Computed values

compound	space group	system	theory	remark	result
Ag2CuAsSe4	I-4	Sn substituting for As, 1 in 5	GGA-PBEsol	-	theoretical gap between filled and empty levels 0.000 eV
Cd2ZnS2Se	Cm	neutral V(Se) center (site 2 of 2), 24 atoms per supercell	HSE	-	theoretical widest gap near the Fermi level 2.124 eV; theoretical gap between filled and empty levels 2.124 eV
Ba2Ir2SnSi	P4mm	Ge(Sn) center, 1 in every 4 substituted	OFR2	doubtful: it includes the strain energy of another functional's geometry	substitution energy -0.63 eV
LaYAg2(110) slab	Fm-3m	13.0 Å thick layer	GGA-PBEsol	-	work function 3.04 eV